Computed values

| Crystal | Symmetry | Case | Theory | Remark | Surface energy per unit area [J m-2] |
|---|---|---|---|---|---|
| Hf₃Fe₂Si₃ | Cmcm | (130)-oriented surface, spin-unpolarized | GGA-PBEsol | - | 2.31 |
| Th₃Pd₂Ge₄ | C2/m | (112)-oriented surface | r²SCAN | - | 1.11 |
| Lu₃AlO₆ | R3̄ | (0001)-oriented surface | GGA-PBEsol | - | 1.58 |
| Zr2Ru5Si3 | Cmc21 | (150) surface | r²SCAN | - | 2.40 |
| B₄C | Cm | (201)-oriented surface | r²SCAN | may be polar | 3.62 |
| ErMn₂Ge₂ | I4/mmm | (001)-oriented surface | r²SCAN | - | 1.22 |
| LaCo₉Si₄ | I4/mcm | (100)-oriented surface | r²SCAN | - | 2.23 |
| CaLa2Se4 | I-42d | (100) surface | r²SCAN | - | 0.60 |
| NaCuSe2 | Cccm | (201) surface | r²SCAN | perhaps lowered by a distortion | 0.27 |
| RbSc₂F₇ | Cmmm | (110)-oriented surface | r²SCAN | - | 0.37 |
| Sr₂MgTeO₆ | C2/m | (001)-oriented surface | r²SCAN | - | 1.42 |
| Hf₆NiAl₂ | Ama2 | (010)-oriented surface, spin-unpolarized | r²SCAN | - | 2.08 |
| Na4SnO3 | Cc | (11-1) surface | r²SCAN | - | 0.49 |
| ScAsO₃ | R3m | (112̄0)-oriented surface | r²SCAN | - | 1.05 |
| Ta₂Ni₃Ga | P6₃/mmc | (112̄0)-oriented surface | r²SCAN | - | 2.43 |
| Mn₂Ga₅ | P4/mbm | (110)-oriented surface | r²SCAN | - | 1.08 |
| Cs₂SiS₃ | C2/m | (110)-oriented surface | r²SCAN | - | 0.19 |
| Zr₃Mn₂Ga₆ | Pmmn | (001)-oriented surface | r²SCAN | - | 1.57 |
| CuAu-I-type Ga₂SbAs | - | (113)-oriented surface | r²SCAN | - | 0.66 |
| ZnAl₂Se₂S₂ | Imma | (103)-oriented surface | r²SCAN | - | 0.55 |
| wolframite-type InVO₄ | - | (110)-oriented surface | r²SCAN | - | 0.94 |
| Na6MgCl8 | Fm-3m | (210) surface | r²SCAN | - | 0.29 |
| CaAgBi | P63mc | (10-13) surface | r²SCAN | - | 0.67 |
| Ti2SnO6 | P-31m | (11-22) surface | r2SCAN+U+rVV10 | - | 1.42 |
| AgAsF₆ | Fm3̄m | (320)-oriented surface | r²SCAN | - | 0.17 |
| Dy4CoCd | F-43m | (100) surface, no spin | r²SCAN | - | 1.20 |
| Fe₂Pt | Fd3̄m | (210)-oriented surface | r²SCAN | - | 2.15 |
| Fe₄Pt | I4/m | (210)-oriented surface | r²SCAN | - | 2.37 |
| realgar (As₄S₄) | P2₁/c | (201̄)-oriented surface | r2SCAN+rVV10 | - | 0.20 |
| Sc3Cu2Ga | P-3m1 | (11-20) surface | r²SCAN | - | 1.39 |
| gibbsite (Al(OH)₃) | - | (001)-oriented surface | r2SCAN+rVV10 | - | 0.40 |
| PtAgBi2 | P-3m1 | (02-21) surface | r2SCAN+rVV10 | - | 0.85 |